{"compound": "(1 1 0)-oriented ordered Ta₀.₅Nb₀.₅W surface", "space_group": "P4/mmm, no. 123", "system": "4.5-Å-thick slab", "method": "HSEsol+SOC", "work function [eV]": 4.77}
{"compound": "Ti₃Ni₃GeSi₂", "system": "(10-10) slab, film thickness ~10 Å, plane indexed on the ordered lattice", "method": "PBEsol", "work function [eV]": 3.70}
{"compound": "(1 1 0)-oriented Ca₂AuGa surface", "space_group": "Fm-3m, no. 225", "system": "5.1-Å-thick slab", "method": "r²SCAN", "work function [eV]": 3.07}
{"compound": "(1 0 0)-oriented Ca₃Mg₂Ga surface", "space_group": "Cmmm, no. 65", "system": "8.0-Å-thick slab", "method": "r²SCAN", "work function [eV]": 3.16}
{"compound": "(0 1 0)-oriented MoRuAl₄ surface", "space_group": "Cmmm, no. 65", "system": "8.5-Å-thick slab", "method": "vdW-DF-cx", "work function [eV]": 3.67}
{"compound": "(10-10)-oriented VSn surface", "space_group": "P6/mmm, no. 191", "system": "12.5-Å-thick slab", "method": "SCAN+rVV10", "work function [eV]": 4.27}
{"compound": "(11-20)-oriented Co₂MoSi₃ surface", "space_group": "R3m, no. 160", "system": "7.6-Å-thick slab", "method": "r²SCAN", "work function [eV]": 4.69}
{"compound": "MnAu3", "system": "(100) film, about 8 Å thick, with Pd for the outermost Au", "method": "PBEsol", "work function [eV]": 4.65}